(2×2)-O_fcc/Ir(111) at θ_O = 0.25, surface Ir atom (bonded to H and 9 Ir, and to Si of the adsorbate; 1.1 Å below the adsorbate-free surface's top heavy atom) beside reacted SiH3(NMe2) (split into C2H7NSi (on Ir and O), H (on Ir) and OH (with O from the slab, with no bond to the surface)), 0.98 nm⁻² coverage / RPBE ΔSCF on r²SCAN+rVV10 geometries (remark: its lab check passed, but had no case like this; other products may be lower) / core-level Ir 4f7/2 binding energy (from the Fermi level, calibrated to one measured line): 60.43 eV / core-level Ir 4f7/2 binding-energy shift (relative to the substrate's own line): -0.38 eV